First-principles data

Q: What does scalar-relativistic r2SCAN give for the Co + Ta system (two neutral atoms in free space) (lowest electronic state found, positive if the Ta end is positive)?
A: The permanent dipole moment (PDM) at R = 0.7 Å is 3.16 D, the permanent dipole moment (PDM) at R = 0.8 Å is 1.56 D, the permanent dipole moment (PDM) at R = 0.9 Å is 1.73 D, the permanent dipole moment (PDM) at R = 1 Å is 1.85 D, the permanent dipole moment (PDM) at R = 1.1 Å is 1.96 D and the permanent dipole moment (PDM) at R = 1.2 Å is 1.45 D.

Task: estimate the ωB97M-V without VV10//ωB97X-D3(BJ) result for gaseous Mg(OEt) (name: ethoxomagnesium).
Answer: permanent dipole moment 1.87 D

Task: estimate the PBE0-D3(BJ) result for gaseous Ti(NH2)(OMe)3.
Answer: dipole moment μ 0.88 D, HOMO level -7.05 eV, computed HOMO-LUMO energy gap 6.40 eV, zero-point correction 392.8 kJ mol⁻¹, entropy at 298 K and standard pressure 493 J/(mol K) and ω of the strongest IR band (harmonic) 1194 cm-1

Task: estimate the scalar-relativistic r2SCAN result for an isolated pair of neutral O and Lu atoms (lowest electronic state found, positive if the Lu end is positive).
Answer: permanent dipole moment (PDM) at R = 0.2 Å 1.00 D, permanent dipole moment (PDM) at R = 0.25 Å 1.07 D, permanent dipole moment (PDM) at R = 0.3 Å 0.84 D, permanent dipole moment (PDM) at R = 0.35 Å -0.26 D, permanent dipole moment (PDM) at R = 0.4 Å -1.54 D and permanent dipole moment (PDM) at R = 0.45 Å -1.07 D

Task: estimate the scalar-relativistic r2SCAN result for the Al + Ir system (two neutral atoms in free space) (lowest electronic state found, positive if the Ir end is positive).
Answer: permanent dipole moment (PDM) at R = 0.25 Å -0.95 D, permanent dipole moment (PDM) at R = 0.3 Å -2.67 D, permanent dipole moment (PDM) at R = 0.35 Å -2.59 D, permanent dipole moment (PDM) at R = 0.4 Å 0.87 D, permanent dipole moment (PDM) at R = 0.45 Å 1.75 D and permanent dipole moment (PDM) at R = 0.5 Å 1.78 D

Q: What does ωB97M-V without VV10//ωB97X-D3(BJ) give for gaseous VO(OMe)2 (name: dimethoxooxovanadium)?
A: The permanent dipole moment is 1.26 D.

Q: What does PBE0-D3(BJ) give for gaseous MoH(NMe2)3 (remark: a ground state's spin is unsure)?
A: The dipole moment μ is 1.93 D, the HOMO level is -5.58 eV, the computed HOMO-LUMO energy gap is 4.51 eV, the zero-point correction is 655.0 kJ mol⁻¹, the entropy at 298 K and standard pressure is 542 J/(mol K) and the ω of the strongest IR band (harmonic) is 2970 cm-1.

Task: estimate the PBE0-D3(BJ) result for gaseous SnH3(vinyl).
Answer: dipole moment μ 0.61 D, HOMO level -7.94 eV, computed HOMO-LUMO energy gap 7.53 eV, zero-point correction 162.1 kJ mol⁻¹, entropy at 298 K and standard pressure 313 J/(mol K) and ω of the strongest IR band (harmonic) 1932 cm-1